Calculations on the reaction C-C + HBr → C-Br + H-C of one molecule with one C-C bond in hydrogenated amorphous carbon with 36 atomic percent hydrogen (simulated as C<sub>96</sub>H<sub>54</sub>) (at one 1.58 Å bond picked for a low transition state, with the attacked C bonded to 1 H and 2 C, and the leaving C to 4 C at angles of 91°, 113° and 133° to the bond) with rev-vdW-DF2 on r2SCAN+rVV10 geometries (remark: the same calculation in r2SCAN+rVV10 missed its lab check on reaction energies; the glass is a bond-switching model; the search may have missed a lower form) yield an E(product) − E(empty glass) − E(free molecule) of -0.96 eV.
Calculations on a shorted capacitor of tetragonal (P4mm) PbTiO3 (001) on SrO-ended SrRuO3(001) and under Pt(001) (17 cation planes thick, ending in TiO2, cubic perovskite SrRuO3 and fcc Pt strained to fit the film, abrupt single-domain model, polarized away from the top interface, at the interface that the polarization points toward) with r2SCAN+rVV10 (remark: not checked against measurements) yield a Ti(film)–Sr(electrode) contacts per unit interface area of 26.6 per nm², a minimum d(Ti–Sr) across the interface (film Ti, electrode Sr) of 3.44 Å, a mean separation of film Ti and electrode Sr atoms in contact across the interface of 3.44 Å, a Pb(film)–Sr(electrode) contacts per unit interface area of 6.6 per nm², a minimum d(Pb–Sr) across the interface (film Pb, electrode Sr) of 3.99 Å and a mean separation of film Pb and electrode Sr atoms in contact across the interface of 3.99 Å.
Calculations on a freestanding 2.35 nm (112) film of Al<sub>3</sub>Hf (#139) (D022 structure, 10 atomic layers, 300 K, current along [1-10]) with PBEsol + non-self-consistent spin-orbit coupling on rescaled r2SCAN geometries (remark: not checked against measurements) yield a ballistic Landauer conductance per unit width at μ − E<sub>F</sub> = -0.2 eV of 8.85 G₀/nm, a ballistic Landauer conductance per unit width at μ − E<sub>F</sub> = -0.1 eV of 8.70 G₀/nm, a ballistic Landauer conductance per unit width at μ − E<sub>F</sub> = +0.1 eV of 8.04 G₀/nm and a ballistic Landauer conductance per unit width at μ − E<sub>F</sub> = +0.2 eV of 7.87 G₀/nm.
Calculations on the reaction H* + H* → H2(g) (recombinative desorption) at two neighbouring top atoms (In-H and In-H) on hydrogen-terminated InN(0001) surface (H on three top atoms in four, 1.30 nm² cell) with HSE06-D3(BJ)//r2SCAN+rVV10 (remark: not checked against measurements; its electronic state is in doubt) yield a pre-desorption reaction energy (to adsorbed products) of 0.77 eV and an energy required to desorb the gaseous product of 0.17 eV.
Calculations on Sc diffusion in bulk hcp Ru with RPBE (remark: the same calculation in r2SCAN missed its lab check) yield an overall diffusion activation energy (migration plus any defect formation) of 4.46 eV.
With rev-vdW-DF2, we obtain for an ordered monolayer of the sulfonic acid C10H5F17O3S (R-SO3H → RSO3* + H*, R = 1H,1H,2H,2H-perfluorodecyl, H* on a surface anion) on bare hex-La<sub>2</sub>O<sub>3</sub>(0001) (3.74 molecules per nm², 2 per cell) (remark: this kind of calculation missed its lab check; such changes were mostly too negative; includes a rearrangement of the surface) a coating-induced vacuum level shift without band bending of 1.12 eV.
With r2SCAN on r2SCAN+rVV10 geometries, we obtain for a free-standing (001) film of 6 cation layers cut from α-PbO2-type (Pbcn) TiO2 (indexed on a 4.5 × 5.5 × 4.9 Å cell, 2×1 cell, with 5 H2O taken up on each face per 50 Å² cell) (remark: the same calculation in r2SCAN+rVV10 missed its lab check) a specific surface energy (mean of both faces, relative to the crystal and free H2O at 0 K) of -0.48 J/m2 and an adsorption energy per H<sub>2</sub>O relative to the bare film (negative if favorable) of -1.110 eV.
Calculations on a Ga atom (bonded to 4 O; 3.78 Å from the defect) at an O vacancy holding two H (charge 0; as two H on metals; the missing O was bonded to 2 Ga and 1 Zn; nearest metals Ga at 1.8 Å, Ga at 2.1 Å, Zn at 2.1 Å, Ga at 3.5 Å and Zn at 3.7 Å) in amorphous ternary oxide containing gallium and zinc in a mole ratio of 1 to 1 with LAK on r2SCAN geometries (remark: such values missed their lab check; a learned potential made the glass) yield a NQCC C_Q for Ga-71 of -20.5 MHz.